First-principles data

Crystal  Symmetry  System  Method  Remark  Result
O vacancy near the interface of m-HfO₂(001) on a-SiO₂  -  5.9 Å into monoclinic HfO₂ from interface 2, site bonded to 3 Hf  DFT-HSE06  one site in one model  total spin moment in charge state 0 0.00 μ_B; shortest Hf-Hf distance across the vacancy in charge state 0 3.28 angstrom
HfSi  Pnma  Si self-interstitial (Siᵢ)  RPBE + transition-state theory with r2SCAN vibrations  the same calculation in r2SCAN missed its lab check on diffusion in compounds  log₁₀ of the defect's own diffusivity parallel to a (cm²/s, not multiplied by defect concentration) at 300 °C -10.3
loss of Cl⁻ from SnCl(OH)₂ on gas-phase electron attachment to leave neutral Sn(OH)₂  -  -  ωB97M-V//ωB97X-D3(BJ)  not checked against measurements  thermodynamic energy threshold E_thr at 0 K -1.77 eV
Mo monomer on W(110) with a quarter of the first-layer atoms replaced by Al  -  -  r2SCAN+rVV10  not checked against measurements; the added element's arrangement is assumed  surface migration energy by the hopping mechanism, easiest direction 1.507 eV
gaseous SiBr  -  name: bromosilylidyne radical  r2SCAN-D4//ωB97X-D3(BJ)  -  adiabatic ionization energy 7.42 eV
the reaction CH3N* → CH3* + N* on Co/Si-terminated CoSi2(110)  -  -  harmonic transition-state theory on rev-vdW-DF2  this method missed its lab check on barriers  log10 of the rate constant of the forward reaction in s⁻¹ at 200 °C -11.3; log10 of the rate constant of the forward reaction in s⁻¹ at 300 °C -7.0; log10 of the rate constant of the forward reaction in s⁻¹ at 400 °C -4.1; base-10 logarithm of the per-site reverse rate constant in s⁻¹ at 300 °C and unit coverages -2.3
the gas-phase dissociation BFCl2 → BCl2 + F  -  -  CCSD(T)//ωB97X-D3(BJ)  not checked against measurements  BDE(0 K) 7.09 eV
wurtzite Ga₀.₆₇Sc₀.₃₃N(0001) sandwiched between short-circuited N-terminated MoN(0001) electrodes  -  monodomain layer 8 cation planes thick, lower-fraction cation ordered into zigzag chains, abrupt junctions, MoN (NiAs prototype) strained to be commensurate with the layer  PBEsol on r2SCAN+rVV10 geometries  not checked against measurements; an electrode reconstructed  normal component of the electric field within the film (negative if directed against the polarisation) -1.2 MV/cm
splitting of surface-bound TaI into adsorbed tantalum and iodine atoms on Al-terminated Al₃Ta(110)  -  -  optB88-vdW//rev-vdW-DF2  the same calculation in rev-vdW-DF2 missed its lab check  reaction barrier measured from the adsorbed reactant 0.82 eV
aqueous conversion of [Ti(C7H4O3)(OH)2(H2O)2] (distorted octahedral, singlet, ligand bound by 1 carboxyl O and 1 phenolic O) to [Ti(C7H5O3)(OH)3] (trigonal bipyramidal, singlet, ligand bound by 1 carboxyl O and 1 phenolic O, protonated at carboxyl O)  -  balanced by liquid water; ligand, in any protonation state: salicylate  ωB97M-V/SMD//B3LYP-D4 with no outer waters  not checked against measurements  change in standard Gibbs free energy at 25 °C 8.0 kJ/mol
Ge  Fd3̄m  ordered Mg-for-Ge substitution (1 per 16 Ge sites), Ge₁₅Mg (F4̄3m), uncharged cell, pure shear stress on (111) along [112̄], other stresses zero  DFT-PBEsol  not checked against measurements; earlier instabilities weren't tested  τ_ideal (true shear stress, first peak) 3.28 GPa; engineering shear strain γm corresponding to the stress maximum 21 %; change in ideal shear strength relative to the pure host -30.8 %
rhombohedral MoS₂  -  P substituting for Mo (P(Mo))  DD-RSH-CAM  this method missed its lab check on levels  ZPL of the conduction-band-to-defect transition (initial charge state 0) 1.15 eV; relaxation energy E_rel (electron capture, initial charge 0) 0.08 eV; vertical emission energy for radiative electron capture by the 0 state 1.07 eV; FWHM at 300 K of the luminescence from electron capture by a centre of charge 0 0.15 eV